trigonal NaCuTiF6 (P312, no. 149) by PBEsol => calculated band gap 0.8 eV
B2 LiTl, (110) surface plane, 12.1 Å thin film by HISS => calculated band gap 0.0 eV
tetragonal MoRh2Zn (P4/mmm, no. 123), (110) surface plane, 5.9 Å thin film by r2SCAN => calculated band gap 0.0 eV
tetragonal IrCo2Al (P4/mmm, no. 123), (110) surface plane, 7.4 Å thin film by PBEsol => calculated band gap 0.0 eV
CaRhSn2, slab cut parallel to the (001) plane, slab thickness of about 15 Å by HSE06 => calculated band gap 0.0 eV
trigonal HfTa3C2As2 (P3m1, no. 156), (11-20) surface plane, 5.0 Å thin film by r2SCAN => calculated band gap 0.0 eV
monoclinic W3S4Te2 (Cm, no. 8), two-dimensional (2D) nanosheet, 2L by HSE06+D3(BJ) => calculated band gap 0.8 eV
cubic Ra2PbTeO6 (Fm-3m, no. 225) by HISS => calculated band gap 3.3 eV
hexagonal SrTiSn3 (P6_3/mmc, no. 194), (11-20) surface plane, 3.5 Å thin film by PBEsol => calculated band gap 0.0 eV
RuCo2Al3 (P4/mmm), (110) surface, 8.2 Å film by PBEsol => calculated band gap 0.0 eV
hexagonal In2Se (P6_3/mmc, no. 194), (0001) surface plane, 16.9 Å thin film by HSEsol+SOC => calculated band gap 0.0 eV
tetragonal In3P2As (I-4m2, no. 119) by GW (G0W0 from r2SCAN) => calculated band gap 0.9 eV
orthorhombic Ni2MoGe3 (Pmc2_1, no. 26), (010) surface plane, 8.8 Å thin film by HSE06 => calculated band gap 0.0 eV
monoclinic RhPt2Pd8 (C2/m, no. 12), (001) surface plane, 5.9 Å thin film by HSE06 => calculated band gap 0.0 eV
Mg2Hg2Zn3CdS8 (Pm) by PBEsol (remark: doubtful: it relaxed to a cell whose proportions differ from the given one's by over 8%) => calculated band gap 0.9 eV
monoclinic K2IrCl2Br4 (C2/m, no. 12), (001) surface plane, 11.7 Å thin film by HSE06 (remark: doubtful) => calculated band gap 1.0 eV